Crystal, Symmetry, Case, Theory, Remark, Result
CoSi2, Fm-3m, "cubic fluorite phase, isotropic in-plane tensile strain in (111), stress-free along the normal", r2SCAN meta-GGA, past the first instability in r2SCAN, Si–Si distance for the most elongated neighbor pair under 18% biaxial strain 3.088 angstrom; Si–Si distance for the most elongated neighbor pair under 20% biaxial strain 3.131 angstrom; Si–Si distance for the most elongated neighbor pair under 22% biaxial strain 3.179 angstrom; Si–Si distance for the most elongated neighbor pair under 24% biaxial strain 3.224 angstrom
Si, Fd-3m, "shear plane (110), shear direction [1-10], remaining stresses zero", r2SCAN meta-GGA, -, interatomic distance of the Si-Si neighbours stretched most by the load at 0% strain in shear 2.356 angstrom; interatomic distance of the Si-Si neighbours stretched most by the load at 1.4% strain in shear 2.356 angstrom; interatomic distance of the Si-Si neighbours stretched most by the load at 3.5% strain in shear 2.356 angstrom; interatomic distance of the Si-Si neighbours stretched most by the load at 7% strain in shear 2.358 angstrom; interatomic distance of the Si-Si neighbours stretched most by the load at 10.5% strain in shear 2.361 angstrom; interatomic distance of the Si-Si neighbours stretched most by the load at 14% strain in shear 2.364 angstrom
TiSi2, Fddd, "C54 structure, axes b < a < c, in biaxial tension in (001), equal strains in the plane, free along its normal", r2SCAN meta-GGA, -, Si–Si distance for the most elongated neighbor pair under 0% biaxial strain 2.678 angstrom; Si–Si distance for the most elongated neighbor pair under 0.8% biaxial strain 2.700 angstrom; Si–Si distance for the most elongated neighbor pair under 2% biaxial strain 2.733 angstrom; Si–Si distance for the most elongated neighbor pair under 4% biaxial strain 2.797 angstrom; Si–Si distance for the most elongated neighbor pair under 6% biaxial strain 2.876 angstrom; Si–Si distance for the most elongated neighbor pair under 8% biaxial strain 2.967 angstrom
WSi2, I4/mmm, "C11b, shear along [1-11] on (110) superimposed on a constant 4 GPa hydrostatic pressure, remaining stresses relaxed, stress and strain zeroed at the hydrostatic state", r2SCAN meta-GGA, -, interatomic distance of the Si-Si neighbours stretched most by the load at 17.5% strain in shear 2.851 angstrom; interatomic distance of the Si-Si neighbours stretched most by the load at 21% strain in shear 2.901 angstrom; interatomic distance of the Si-Si neighbours stretched most by the load at 24.5% strain in shear 2.948 angstrom; interatomic distance of the Si-Si neighbours stretched most by the load at 28% strain in shear 2.990 angstrom
MoSi2, I4/mmm, "C11b structure, in uniaxial strain normal to (100), lateral lattice held", r2SCAN meta-GGA, -, bond length d of the most stretched Si–Si pair at a tensile strain of 15% 2.796 angstrom